First-principles data

Rb₆B₁₆N₁₆Te₃ [P312] was studied in DFT-r2SCAN, where its net spin moment equals 0.0 μ_B/atom.

Within r²SCAN+rVV10, ZrTeS [P2₁3] is found to have a net spin moment of 0.0 μ_B/atom.

KGeIO₆ [P312] was studied in DFT-r2SCAN, where its net spin moment equals 0.0 μ_B/atom.

Zr2Nb2Tl2C3 [P-3m1] was studied in r²SCAN+rVV10, where its net spin moment equals 0.0 μ_B/atom.